Computed values

Q: What does r2SCAN meta-GGA give for hexagonal Ga3Nd (P6_3/mmc)?
A: The volume is 20.5 Å³ per atom.

Task: estimate the r2SCAN+rVV10 result for 6R-CaGe2 (R-3m).
Answer: bulk modulus 59 GPa